Simulation summary

Crystal & Case & Theory & Remark & Transition-state Bader charge of the reacting W atom [e] & Transition-state Bader charge of the reacting C atom [e] & Transition-state Bader charge of the reacting H atom [e] \\
\hline
bare W(110) & reaction Hf(MeCp)2Me(OMe) → C14H19HfO* + H* (by C-H scission; Hf(MeCp)2Me(OMe) = methoxo(methyl)bis(methylcyclopentadienyl)hafnium) at a full inhibitor layer of pyridine (bound by pyridine → C5H4N* + ½ H2; 4.7 per nm²), 1.48 nm² cell & r2SCAN+rVV10 & the inhibitors move aside, over an unknown barrier & 0.09 & -0.08 & -0.24 \\